Computed values

We ran HSE06 hybrid DFT on Ta₂Mo₅ [#166] (remark: doubtful: it includes the strain energy of another functional's geometry) and found that its E_form is -0.2 eV per atom. We ran r2SCAN+SOC on the Al_B defect in YRh₃B₂ [#191] (1/12 substitution) and found that its density of states N(E) averaged over approximately E_F ± 0.4 eV is 0.353 states/eV per atom.